- Heusler AlNi2Nb(110) surface, thickness t = 6.3 Å: DFT (PBEsol) N(E) within ~0.2 eV of E_F 0.955 states/eV per atom
- PtTe2 [P-3m1], (10-10) surface, 7.0 Å film: DFT (PBE) surface energy 0.4 J/m²
- SiGeN2O [P2_1, #4]: DFT-LDA (remark: doubtful: it includes the strain energy of another functional's geometry) mixing energy relative to Si2N2O and Ge2N2O in the Cmc21 structure 2.690 meV/atom
- TiHf3O8 [I-42m, #121], neutral point defect O_i, supercell size: 24 atoms: DFT (PBEsol) largest displacement of a host atom 0.796 Å
- CrN [I4/mmm, #139], neutral point defect V_Cr, supercell size: 32 atoms: LAK total magnetic moment per cell 3.136 μB, max. atomic spin moment m_s 2.606 μB
- cuprite-type Ag2O(111) surface, thickness t = 8.2 Å: DFT-LDA conduction band minimum below the vacuum level 4.9 eV
- B2 AlNi(110) surface [Pm-3m, #221], thickness t = 8.1 Å: DFT (PBEsol) mean nearest-neighbour distance 2.429 Å, separation of the film's two opposite outermost atomic planes 6.221 Å, shortest interatomic contact 2.385 Å
- HfTiCN(110) surface [P4/mmm, #123], thickness t = 4.5 Å: DFT-LDA calculated electronic band gap 0.0 eV
- TiHfN2 [P4/mmm, #123]: DFT (PBEsol) a 3.093 Å, unit cell dimension c 4.367 Å
- Al9Pt2 [P2_1/c, #14]: WC (remark: doubtful: it includes the strain energy of another functional's geometry) formation energy per atom -0.5 eV per atom
- WPbS4(001) surface [I4_1/a, #88], thickness t = 3.9 Å: DFT (PBEsol) ionization potential (IP) 6.0 eV
- SnSi2 [P3m1], neutral Sn vacancy (site 2 of 2), 24-atom cell, Sn-rich: PET-MAD-S 1.6 (machine-learned potential) formation enthalpy 1.8 eV
- TiSiCO6 [P2, #3]: SevenNet-l3i5 (machine-learned potential) highest zone-center phonon frequency of the computed cell 1186 cm^-1
- PdFe3(010) surface [Cmmm, #65], thickness t = 4.2 Å: PET-OMat-S (machine-learned potential) surface energy 1.9 J/m²
- BaHfSbBi [R3m, #160], neutral point defect Ba_Hf, 28-atom simulation cell, with respect to the elemental phases: PET-OMAD-S (machine-learned potential) formation enthalpy -0.2 eV
- ZnCd3Se4 [P3m1, #156], point defect As_Se (site 1 of 4), doped with 25% arsenic: hybrid DFT (HSE06) (remark: doubtful) total magnetic moment per cell 0.000 μB, max. atomic spin moment m_s 0.000 μB
- Ni2GeSi [P21/m], (010) surface, 8.4 Å film: MACE-MPA-0 (machine-learned potential) surface energy 1.6 J/m²
- Sn2ZnO5(001) surface [Cmcm, #63], thickness t = 10.4 Å: PBE+D3 ionization potential (IP) 6.6 eV
- Al2YLaO6 [R32, #155], neutral point defect V_La, 40-atom simulation cell, with respect to the elemental phases: DFT (PBEsol) (remark: doubtful: it includes the strain energy of another functional's geometry) formation enthalpy 13.4 eV
- InSc2N3 [P-3m1, #164], point defect Ti_Sc (site 1 of 2), 1/12 substitution: DFT (PBE) (remark: doubtful) ΔE_sub 0.7 eV
- Al2NiRu [Fm-3m, #225], point defect Mn_Ni, 1/8 substitution: MS2 (remark: doubtful) total magnetic moment per cell 0.000 μB, max. atomic spin moment m_s 0.000 μB
- Bi3TeSe2 [P3m1], neutral Se-on-Bi antisite (site 6 of 6), 36-atom cell, from the pure elements: DFT-LDA formation enthalpy 1.8 eV
- AlGa3As2Sb2 [R3m, #160], neutral point defect V_Sb (next to 4 Ga), supercell size: 32 atoms: DFT (PBE) mean outward relaxation of the nearest neighbours around the defect -0.064 Å, largest displacement of a host atom 0.362 Å
- In2BrI [Amm2], sheet, 1 layer: HSE06@PBE calculated electronic band gap 2.5 eV